1. Al8CuIr3 (space group P422): DFT-LDA (remark: doubtful: the cell and its end members may not have kept one structure) mixing enthalpy with respect to I4/mcm Al₂Cu and I4/mcm Al₂Ir 32.30 meV/atom
2. tetragonal Al₈Cu₃Ir (space group P422): PET-OMAD-S (machine-learned potential) (remark: doubtful: the cell and its end members may not have kept one structure) mixing enthalpy with respect to I4/mcm Al₂Cu and I4/mcm Al₂Ir 2.244 meV/atom